{"formula": "wurtzite aluminum nitride", "case": "Mg–C defect pair (MgAl–CN), charge -1, spin 1/2, about C3v symmetry, nucleus: Al with 4 N at 1.88 to 1.90 Å, 4.25 Å from the atom with the most spin, mean of 6 alike", "xc": "DD-PBE0 on HSE06 geometries", "remark": "the isotropic part lacks core polarization", "isotropic hyperfine parameter a for ²⁷Al [MHz]": 0.81, "b(²⁷Al) = (A_∥ − A_iso)/2 [MHz]": 0.42}